Calculated properties

Q: What does r2SCAN+rVV10 give for a film of tetragonal GeO2 (100) on cubic FeSi (100)?
A: The interfacial work of separation is 1.87 J m⁻², the shortest interatomic distance across the interface is 1.65 Å and the potential step due to the interface dipole is 1.44 eV.

Task: estimate the r2SCAN+rVV10 with HSE06 band edges result for a monoclinic Ga2O3 (100)/orthorhombic PtGeSe (010) heterostructure.
Answer: ΔEv (Ga2O3 relative to PtGeSe) -1.79 eV and ΔEc (Ga2O3 relative to PtGeSe) 1.48 eV